Computed values

Formula  Space group  Functional  Remark  Formation energy [eV/atom]
TiSiN2O  P2_1  r²SCAN  -  -1.89
Al7Ni2Nb3  Fmmm  PET-OMat-S (machine-learned potential)  -  -0.23
SnCdSTe  P3m1  PET-MAD-S 1.6 (machine-learned potential)  -  -0.40
ZrSe2  P21/c  DFT-LDA  doubtful: it includes the strain energy of another functional's geometry  -1.28